First-principles data

r2SCAN+rVV10 predicts that a free-standing (-111) slab of monoclinic (P21/c) HfO2 with 6 cation layers (bare, doped with 1 Ti for Hf per 44 Å² cell, dopants in the second cation layer) (remark: not checked against measurements) has a dopant solution energy (rutile TiO2 consumed, monoclinic HfO2 formed) of 0.334 eV per Ti and a change in vacuum-level offset upon doping (face nearer the dopants minus far face) of 0.04 eV.